{"formula": "(ClF2)(BF4) (difluorochlorine(III) tetrafluoroborate)", "sg": "Amm2", "xc": "r2SCAN+rVV10", "density [g/cm³]": 2.49, "energy above competing phases [meV/atom]": 40, "cohesive energy [eV/atom]": 3.49}